First-principles data

crystal	space group	case	theory	result
TiSi3O8	Cmmm, orthorhombic	under biaxial strain of -1.6% in the (100) plane	LDA	m_e* 1.64 m0
Pb2SSe	P21/m, monoclinic	-	PBE	a 10.59 Å; b-axis lattice constant 4.323 Å; c-axis length 10.59 Å; ρ_calc 7.641 g/cm³; mean NN distance 3.027 Å; interaxial angle β in the conventional cell 109.5 °
Zn2CaP2	P-3m1, trigonal	[0001] axis strained uniaxially by -3%	HSE06@PBE	calculated E_g (direct) 1.577 eV
TiPbO2Te	P4mm, tetragonal	-	PBEsol	Debye temperature Θ_D from the average sound velocity 278.0 K